Computed values

trigonal VWS2Se2 [P-3m1]
functional: r2SCAN+D3(BJ)-ATM
formation energy per atom: -0.9 eV/atom

Ti4C3Bi [R-3m]
functional: optPBE-vdW
electronic density of states near the Fermi level (within about 0.2 eV): 0.713 states/eV per atom